Simulation summary

| Formula | Space group | Case | Method | C$_{33}$ [GPa] | C$_{44}$ [GPa] | Hill-averaged Poisson ratio | Speed of sound (longitudinal, polycrystalline) [km s⁻¹] | Polycrystalline shear wave velocity [km s⁻¹] | Elastic Debye temperature θ$_{D}$ [K] |
|---|---|---|---|---|---|---|---|---|---|
| Ti$_{3}$TaIn$_{2}$C$_{2}$ | P3m1, #156 | - | PBEsol | 268.3 | 103.2 | 0.216 | 6.019 | 3.621 | 485.9 |
| Y$_{3}$Ru$_{2}$Sn | P4/mmm, #123 | - | HSE06 | 115.5 | 47.90 | 0.304 | 4.529 | 2.403 | 286.9 |
| TaNb$_{2}$WCo$_{8}$ | P3m1, #156 | - | PBEsol | 478.1 | 80.99 | 0.317 | 6.068 | 3.139 | 456.2 |
| Pt$_{5}$CuSi | P4/mmm, #123 | in the Pt$_{5}$AgSi lattice | r²SCAN | 237.2 | 59.80 | 0.348 | 4.044 | 1.953 | 261.4 |